NaCl-type ScSe / optB88-vdW / electronic DOS in a window of about ±0.4 eV centered on the Fermi energy: 0.641 states/eV per atom
Y₂PtIn, slab cut parallel to the (110) plane, thickness ≈ 10 Å, indices referred to the ordered cell, Cd substituted for the outermost In / rev-vdW-DF2 / electron work function: 3.50 eV
CsMnInCl₆ in P312, (112̄0) face, film thickness 13.1 Å / optB88-vdW (remark: doubtful: it includes the strain energy of another functional's geometry) / E_surf: 0.29 J/m²
Ga₆NAs₄Sb in Cm, neutral H in an interstitial position, 36-atom cell, μ_i = μ_i(pure element) / LDA (remark: doubtful: it includes the strain energy of another functional's geometry) / defect formation energy: -0.67 eV
Ni₂Ge in P6₃/mmc, Be replacing Ni (14-fold site), 1/24 substitution / HSE06 / electronic DOS in a window of about ±0.4 eV centered on the Fermi energy: 0.352 states/eV per atom
CoBiAsO₅ in P1̄, Mg replacing Bi, 1/4 substitution / r2SCAN / ΔE_sub: -2.40 eV
HfTiS₂Se₂ in C2/m / r2SCAN+D3(BJ) / E_f: -1.57 eV/atom
WRhPt in I4mm, (1 1 0) face, film thickness 9.7 Å / LDA / electronic DOS in a window of about ±0.2 eV centered on the Fermi energy: 1.050 states/eV per atom
tavorite LiCoSO₄F, Fe replacing Co (site 1 of 2), 1/4 substitution / r2SCAN+rVV10 / ΔE_sub: -0.35 eV
enargite-type Cu₃PS₄, Sb replacing S (site 1 of 3), 1/16 substitution / r2SCANh (remark: doubtful) / calculated largest gap near E_F: 0.613 eV
hexagonal BaFeO₃, neutral Fe vacancy (site 1 of 2), 30-atom simulation cell / r2SCAN / electronic DOS in a window of about ±0.4 eV centered on the Fermi energy: 0.382 states/eV per atom / spin polarization near the Fermi level: 20.52 % / total magnetization of the cell: 16.27 μ_B / maximum site-projected spin moment: 3.701 μ_B
CaZnGa₃ in I4̄m2 / r2SCAN+D4 / V/N: 18.8 Å3/atom
La₂SnO, slab cut parallel to the (001) plane, thickness t ≈ 9 Å (ordered-cell indices) / r2SCAN+SOC (remark: doubtful) / electron work function: 3.23 eV
ScHfPd₆ in P6₃/mmc, Mn replacing Sc, 1/4 substitution / HSE06 (remark: doubtful: it includes the strain energy of another functional's geometry) / ΔE_sub: 2.25 eV
ZnIn₈, slab cut parallel to the (100) plane, thickness ≈ 10 Å, indexed as {110} in the underlying cubic cell / mTASK / electronic DOS in a window of about ±0.2 eV centered on the Fermi energy: 0.365 states/eV per atom
Co₃Cu₂Al₈ in Cmmm / r2SCAN+rVV10 / E_f: -0.31 eV/atom